First-principles data

CH3CH2OH* dissociation into CH3CH2O* + H* on the Ir(111) surface at an acac coverage of 3.1 nm⁻², 1.61 nm² cell, acac: acetylacetonate | harmonic transition-state theory on optB88-vdW//rev-vdW-DF2 (remark: the same calculation in rev-vdW-DF2 missed its lab check on clean surfaces' barriers; the layer has a lower arrangement that the search missed; the layer rearranges into a lower form than its reference; the search may have missed a lower arrangement of the layer) | 200 °C forward rate constant, log10(k/s⁻¹): 6.8 | 300 °C forward rate constant, log10(k/s⁻¹): 7.9 | 400 °C forward rate constant, log10(k/s⁻¹): 8.7